First-principles data

kesterite MgCu₂SnS₄, under uniaxial strain of +1.5% in the [001] direction
functional: PBE+D3(BJ)
average electron effective mass: 0.13 m0

RuCoNi2Si8 in R3m, +0.75% shear strain between [1-100] and [0001]
functional: DFT-PBEsol
average DOS within approximately ±0.4 eV of the Fermi level: 0.277 states/eV per atom
E(ε) − E(0): 0.131 meV per atom
shearing stress: 0.432 GPa

hafnium cobalt silicide (HfCoSi₄) in Amm2, No. 38
functional: DFT-PBEsol
average DOS within approximately ±0.2 eV of the Fermi level: 0.525 states/eV per atom

HfZrCN in R3m, No. 160, -2.25% biaxial strain parallel to (0001)
functional: DFT (LDA)
average DOS within approximately ±0.2 eV of the Fermi level: 0.240 states/eV per atom
avg. Fermi velocity vF: 8.388 10⁵ m/s
E(ε) − E(0): 21.96 meV per atom
average in-plane stress (tensile positive): -13.51 GPa

AuBiSe2 in P3m1
functional: DFT-PBE
average volume per atom: 32 A^3/atom

titanium tantalum niobium nitride (TiTa₂Nb₂N₅) in R-3m, No. 166
functional: PET-OMat-S (machine-learned potential)
remark: without LO-TO splitting
highest phonon wavenumber at q = 0 (without LO–TO splitting): 518 cm-1

Hf₂VCN₂ in Immm, No. 71
functional: PET-MAD-S 1.6 (machine-learned potential)
remark: without LO-TO splitting
highest phonon wavenumber at q = 0 (without LO–TO splitting): 686 cm-1

Sn8STe7 in Pmmm
functional: PET-OMAD-S (machine-learned potential)
bulk modulus: 50 GPa

tetragonal AgInS₂
functional: DFT (r2SCAN)
mh* (harmonic average over directions): 0.360 m0

Mg₃GeO₄ in Cmmm, No. 65
functional: PBE+D3(BJ)
average electron effective mass: 0.57 m0

HfTiN in Pmn21
functional: PET-OMat-S (machine-learned potential)
average volume per atom: 14 A^3/atom

zirconium titanium oxide (ZrTi₃O₈) in P-4m2, No. 115, -2.4% biaxial strain parallel to (001)
functional: DFT-PBE
E(ε) − E(0): 11.77 meV per atom
average in-plane stress (tensile positive): -6.123 GPa

SnGeSi₁₂ in R3m, No. 160, +0.75% biaxial strain parallel to (0001)
functional: DFT-PBEsol
calculated band gap: 0.0 eV

intermetallic PdFe in R-3m, No. 166
functional: MACE-MPA-0 (machine-learned potential)
Hill shear modulus: 64.11 GPa
E_Hill: 170.1 GPa
elastic stiffness constant C11: 271.0 GPa
elastic stiffness constant C12: 120.7 GPa
elastic stiffness constant C13: 91.55 GPa
elastic stiffness constant C33: 323.3 GPa

NaCl-type InAs, under uniaxial strain of +0.8% in the [110] direction
functional: DFT (LDA)
average DOS within approximately ±0.2 eV of the Fermi level: 0.566 states/eV per atom
avg. Fermi velocity vF: 8.480 10⁵ m/s

intermetallic RhCo₃ in Pm-3m, No. 221
functional: PET-OMat-S (machine-learned potential)
formation energy per atom: 0.1 eV/atom